According to r2SCAN, CsNa2CuO2 in Pnnm, no. 58 (temperature: 300) has a r2SCAN Boltzmann-transport lattice thermal conductivity κl along the best-conducting direction at 300 K of 1.63 W m⁻¹ K⁻¹, a minimum over directions of the lattice thermal conductivity κl at 300 K from r2SCAN Boltzmann transport of 1.24 W m⁻¹ K⁻¹, a max-to-min anisotropy ratio of the phonon thermal conductivity at 300 K from r²SCAN BTE calculations of 1.32, a direction-averaged phonon thermal conductivity of the isotopically pure crystal at 300 K from the Boltzmann transport equation with r2SCAN of 1.46 W m⁻¹ K⁻¹, a mode-averaged phonon linewidth normalized by frequency at 300 K with the r2SCAN meta-GGA of 4.2 % and a proportion of the phonon thermal conductivity due to interband tunnelling at 300 K in r2SCAN of 14 %.

According to r2SCAN, zinc telluride (ZnTe) in R3m, no. 160 has a net magnetization of 0.00 μB/atom.

According to r²SCAN+rVV10, RbSO2F in P21/m has a net magnetization of 0.00 μB/atom.

According to PBEsol, BaCaRh2H6 in Fm-3m has an E_form of -0.56 eV atom⁻¹.